Simulation summary

InGaZnO4 with an amorphous structure, O atom (bonded to 2 In and 1 Ga; 3.67 Å from the defect) at an O vacancy holding one H (charge -1; as H on metal; the missing O was bonded to 1 In, 1 Ga and 2 Zn; nearest metals Ga at 2.0 Å, In at 2.1 Å, Zn at 2.3 Å, Zn at 2.4 Å and In at 3.6 Å) by r2SCAN meta-GGA (remark: not checked against measurements; a learned potential made the glass; it may ionize in a larger cell; metals trap two of the electrons, and in HSE06 such forms are almost never as stable as charge +1; without the cell's charged background, about 0.2 eV higher per unit of positive charge; with the core hole its sign may differ) => ΔE_B(O 1s, initial state) with respect to the pristine-film O average -0.18 eV, change in the atom's initial-state O 1s binding energy on introducing the defect -0.18 eV